First-principles data

compound	method	remark	result
amorphous In49Zn22Sn17W12 oxide	r2SCAN with HSE06's shift	a learned potential made the glass	calculated Tauc gap 2.951 eV; refractive index at 633 nm 2.096
a-Si0.43Y0.3Al0.27O0.86N0.57	a learned potential	-	density 3.694 g/cm³; number density 79.761 atoms/nm³; mean coordination of the cations 4.821